First-principles data

When CoAgInBi (Pmn21) (-2.25% uniaxial strain along [100]) is calculated with PBEsol+DMFT, the largest lasting moment of a d shell in the paramagnet is 0.366 μB, the largest instantaneous moment of a d shell is 1.411 μB and the mass enhancement of the quasiparticles is 1.567.
When orthorhombic intermetallic MnFe3CoNi (Amm2, No. 38) is calculated with GGA-PBEsol, the density is 8.680 g/cm³, the mean distance to the nearest neighbour is 2.399 Å, the lattice constant a is 2.842 Å, the lattice constant b is 3.923 Å, the lattice constant c is 11.67 Å and the mean distance from the Co site to its 12 nearest neighbours is 2.525 Å.
We ran PET-OMat-S (machine-learned potential) on tetragonal intermetallic HfCo2Al5 (I4/mmm, No. 139) and found that its volume is 14.4 Å³/atom.
When tetragonal CsK2MnSe4 (cesium potassium manganese selenide) (I-42m, No. 121) (uud spin arrangement) is calculated with HSE, the largest spin moment on one atom is 2.849 μB.
When orthorhombic TiCo6Si5 (titanium cobalt silicide) (Cmmm, No. 65) (1.5 GPa) is calculated with HSE, the density of states within about 0.4 eV of the Fermi level is 0.166 states/eV per atom, the spin polarisation near the Fermi level is 97.97 % and the largest spin moment on one atom is 1.226 μB.
We ran GGA-PBEsol on tetragonal intermetallic MnFe4Co2Pd (I4/mmm, No. 139) and found that its density of states within about 0.2 eV of the Fermi level is 0.841 states/eV per atom, its spin polarisation near the Fermi level is -28.73 % and its largest spin moment on one atom is 2.758 μB.
When copper aluminate spinel is calculated with OFR2, the calculated band gap is 0.00 eV.
We ran EAM (force field) on Fe3Pt2Ni5 (P3m1) and found that its elastic constant C44 is 44.67 GPa, its Poisson's ratio (Hill average) is 0.361, its longitudinal speed of sound in a polycrystal is 4.296 km/s, its transverse speed of sound in a polycrystal is 2.004 km/s and its elastic Debye temperature is 295.8 K.